formula; symmetry; system; functional; remark; result
Ag2MnGeSe4; I-42m; -; HSE; -; volume 25.9 Å³ per atom
Mg3Hg3SSe5; P3m1; -; r²SCAN; -; "shear modulus (Hill average) 15.45 GPa; Young's modulus (Hill average) 42.11 GPa; elastic constant C11 73.10 GPa; elastic constant C12 43.40 GPa; elastic constant C13 36.43 GPa"
ZnHgSSe; R3m; -; PET-MAD-S 1.6 (machine-learned potential); -; "elastic constant C44 19.03 GPa; Poisson's ratio (Hill average) 0.341; longitudinal speed of sound in a polycrystal 3.629 km/s; transverse speed of sound in a polycrystal 1.784 km/s; elastic Debye temperature 205.8 K"
PtHf2Se3Te3; Cm; uniaxial strain ∥ [100]: +1.6%; HSE12; -; calculated band gap 0.95 eV
GaHgMn2; P4/mmm; -; PET-OMat-S (machine-learned potential); -; bulk modulus 75 GPa
ZrS2; Pca21; -; GGA-PBEsol; -; lowest optical phonon at the zone centre (negative if imaginary) 86.03 cm⁻¹
Mn3Ge; P63/mmc; at 8 gigapascals; SOGGA; -; volume 11.0 Å³ per atom
In3B2P5; P4/mmm; -; PET-OMat-S (machine-learned potential); -; "elastic constant C11 139.9 GPa; elastic constant C12 39.07 GPa; elastic constant C13 44.81 GPa; elastic constant C33 80.03 GPa; elastic constant C44 -2.04 GPa"
Zr2OsCo; R-3m; -; GGA-PBEsol; not the ground state; "lattice constant a 4.537 Å; lattice constant c 11.10 Å; density 10.87 g/cm³; mean distance to the nearest neighbour 2.772 Å; shortest distance from Os to its first shell of neighbours 2.777 Å; longest distance from Os to its first shell of neighbours 2.778 Å"
Al4Fe3Mn2; P-3m1; at 12 gigapascals; GGA-PBEsol; -; volume 11.1 Å³ per atom
Mg3La3NiPd2; P-62m; +2% biaxial strain in the (10-10) plane; TASK; -; density of states within about 0.2 eV of the Fermi level 0.690 states/eV per atom
PdLi2Sr; Cmcm; -; MACE-MPA-0 (machine-learned potential); -; bulk modulus 26 GPa
Fe2Bi3ScO9; C2/m; -; MACE-MPA-0 (machine-learned potential); -; volume 13.6 Å³ per atom
Zr3SnPb2O9; P4/mmm; -; r2SCAN+rVV10; -; calculated smallest direct gap 2.500 eV
SnAg2Pd3; Cmmm; -; revTPSS; doubtful: it includes the strain energy of another functional's geometry; energy of formation -0.33 eV per atom
IrAg2Br6; R-3; -; BEEF-vdW; -; volume 29.9 Å³ per atom